hydroxylated α-cristobalite SiO2(101) (single silanols, 4.9 OH/nm²), band of the symmetric C-H stretch of CH3 bonded to Al (one mode per cell) at the reacting site after the step O-SiMe3* + AlMe2(OiPr) → O-AlMe(OiPr)* + SiMe4 (earlier: SiMe3(NMe2) binds at O-H and loses NMe2 as HNMe2), cell area 1.6 nm²
functional: r2SCAN+rVV10
remark: such values missed their lab check in r2SCAN+rVV10; the product may have lower forms
harmonic wavenumber: 3000 cm⁻¹
anharmonicity-corrected wavenumber (Morse model): 2872 cm⁻¹
harmonic wavenumber after deuteration (H → D): 2156 cm⁻¹